According to GGA-PBE, MnCoB₂ (P2₁/m) has a density of states within about 0.2 eV of the Fermi level of 0.625 states/eV per atom, a spin polarisation near the Fermi level of -50.42 % and a largest spin moment on one atom of 1.414 μB.